r2SCAN predicts that ZnGaAlSe4 (space group I-4) has a volume of 24.2 Å³ per atom.
HSE06 predicts that Cu2HgSeTe3Ti (space group No. 8) has a calculated smallest direct gap of 0.977 eV.
HSE06+D3(BJ) predicts that perfluoronaphthalene (C10F8) has a calculated smallest direct gap of 4.069 eV.
LDA gives Hf5In4Ir (space group No. 123) a density of states within about 0.2 eV of the Fermi level of 0.701 states/eV per atom.
r2SCAN+D3(BJ) gives C22H12O2 (space group P1) a hole mass (harmonic mean over directions) of 3.620 m_e.
HSE06+D3(BJ) gives HfPt2Se4Te2 (space group No. 8) a calculated smallest direct gap of 0.781 eV.
PBEsol predicts that stannite Cu2MnS4Sn has a lattice constant a of 5.418 Å, a lattice constant c of 10.69 Å, a density of 4.542 g/cm³ and a mean distance to the nearest neighbour of 2.306 Å. In experiments on it, a = 5.52 Å (tetragonal) and the density is 4.343 g/cm³ (tetragonal, X-ray density).
GAM gives Si4Ta3Ti2 (space group No. 14) a density of states within about 0.4 eV of the Fermi level of 0.431 states/eV per atom.
BLYP gives TlSiP (space group R3m) an energy of formation of 0.19 eV per atom.
rVV10 gives C10H4Br2N4S4 (space group No. 14) (at 3 GPa) a lowest optical phonon at the zone centre (negative if imaginary) of 37.90 cm⁻¹.
r2SCAN predicts that Ag2AuBa3Mg6Pt3 (space group No. 42) (+3% biaxial strain in the (010) plane) has a longest distance from Au to its first shell of neighbours of 3.000 Å and a strain normal to the (010) plane of -2.697 %.
GW (G0W0@HSE06) gives layered hexagonal MgMoN2 a calculated band gap of 1.40 eV.
r2SCAN predicts that FeRh2Sr2 (space group No. 71) (remark: not the ground state) has a density of states within about 0.2 eV of the Fermi level of 0.591 states/eV per atom, a spin polarisation near the Fermi level of -23.17 % and a largest spin moment on one atom of 3.111 μB.
r2SCAN gives B4Hf2Nb (space group No. 71) a volume of 11.2 Å³ per atom.
HSE06 gives GeMn2Ru4Si (space group No. 123) (remark: without LO-TO splitting) a top optical phonon of 332 cm⁻¹.
PET-OMAD-S (machine-learned potential) predicts that AuIr2Zr (space group No. 123) (+2% uniaxial strain along [001]) has a volume of 15.9 Å³ per atom.